formula  space group  case  theory  remark  result  experimental value
lithium aluminum selenide  I4/mcm  -  PET-OMAD-S (machine-learned potential)  -  lowest q = 0 optical phonon frequency ν_opt (minus sign if imaginary) -110.6 cm^-1  -
MgRh3Ca2  R-3m  -  PBEsol  -  density of states within about 0.2 eV of the Fermi energy 0.867 states/eV per atom; Hill shear modulus 34.44 GPa; polycrystalline Young's modulus (Hill) 92.79 GPa; elastic tensor component C11 166.5 GPa; elastic tensor component C12 93.72 GPa; elastic tensor component C13 59.11 GPa  -
GaCuBaSi2  I-4m2  -  MS-B86bl  -  density of states within about 0.2 eV of the Fermi energy 0.205 states/eV per atom  -
GdLuO4  Cm  -  SevenNet-0 (machine-learned potential)  -  bulk modulus K 129 GPa  -
NiMg2  I4/mcm  -  r2SCAN  -  a-axis length 6.176 Å; unit cell dimension c 5.287 Å; density ρ 3.535 g/cc; average nearest-neighbor distance 2.632 Å  NiMg2 (NiMg2 type, P6222): density = 3.46 g/cm³
AlCo2Si2  P-3m1  -  r2SCAN  without LO-TO splitting  highest phonon wavenumber at q = 0 (without LO–TO splitting) 440 cm^-1  -
ilmenite-type zinc metagermanate  -  (0001) plane strained biaxially by -1.2%  PET-OMat-S (machine-learned potential)  -  E(ε) − E(0) 3.889 meV per atom; mean in-plane normal stress in the tension-positive convention -5.124 GPa  -
PbSrNa2Cl6  R3  [11-20]–[1-100] shear strain: +2.25%  r2SCAN  -  lowest q = 0 optical phonon frequency ν_opt (minus sign if imaginary) 62.53 cm^-1; one-third of the trace of the high-frequency dielectric tensor 2.853; long-wavelength index of refraction (isotropic average) 1.689  -